Simulation summary

crystal & symmetry & system & theory & remark & result & experiment \\
\hline
Pb₆SeTe₅ & Pmmm & neutral v_{Pb} defect (site 1 of 4), 24-atom simulation cell & DFT (r2SCAN) & - & calculated largest gap near EF 1.125 eV; calculated E_LUMO − E_HOMO 0.000 eV & - \\
magnesium orthovanadate & Cmce & H_{O} defect (site 1 of 3), 1-in-16 replacement & hybrid DFT (HSE06) & doubtful & calculated largest gap near EF 2.579 eV & undoped Mg3V2O8 (Cmce): optical gap 3.85 eV (fundamental absorption boundary, optical absorption) \\
Br₄RaSr & R-3m & neutral v_{Sr} defect, 24-atom simulation cell & TASK & - & calculated largest gap near EF 6.857 eV; calculated E_LUMO − E_HOMO 0.000 eV & - \\
NbOCl2Br & C2 & neutral Nb vacancy, 30-atom cell & DFT-LDA & doubtful & calculated largest gap near EF 0.728 eV & - \\
AgIn₂NaTe₄ & I-4 & neutral Ag_{In} defect (site 2 of 2), 32-atom simulation cell & TM & doubtful: the moment doesn't fit the electron count, so bands are partly filled on this k-mesh & calculated largest gap near EF 0.768 eV; calculated E_LUMO − E_HOMO 0.000 eV & - \\
tetragonal PbTiO3 & P4mm & H substituting for O (1-fold site), 1 in 18 & OFR2 & doubtful & calculated largest gap near EF 2.183 eV & - \\
BaB2HfO6 & R-3 & Bi substituting for Hf, 1 in 4 & DD-RSH-CAM & - & calculated largest gap near EF 4.424 eV; calculated E_LUMO − E_HOMO 2.628 eV; total magnetic moment per cell 1 μ_B; largest atomic spin magnetic moment 0.242 μ_B & - \\
HfO₁₀TiV₄ & Amm2 & S_{O} defect (next to 1 Hf and 2 V), 1-in-30 replacement & DFT (r2SCAN) & - & calculated largest gap near EF 0.334 eV; calculated E_LUMO − E_HOMO 0.334 eV & - \\
NbO₅Ta & P2/m & - & MS1 & - & calculated largest gap near EF 2.150 eV; calculated E_LUMO − E_HOMO 2.150 eV & - \\
rubidium lithium molybdate & Cc & Pd_{Li} defect, 1-in-4 replacement & hybrid DFT (HSE06) & doubtful & calculated largest gap near EF 2.845 eV & - \\
Cd2STe & Pmn21 & neutral Cd vacancy (next to 3 S and 1 Te), 32-atom cell & optB88-vdW & - & calculated largest gap near EF 0.701 eV; calculated E_LUMO − E_HOMO 0.000 eV & - \\
Bi₂GeTe₄ & R-3m & Gd_{Bi} defect, 1-in-8 replacement & hybrid DFT (HSE06) & - & calculated largest gap near EF 1.148 eV; calculated E_LUMO − E_HOMO 1.148 eV; total magnetic moment per cell 7 μ_B; largest atomic spin magnetic moment 7.088 μ_B & undoped Bi2GeTe4 (R-3m): band gap 0.18 eV \\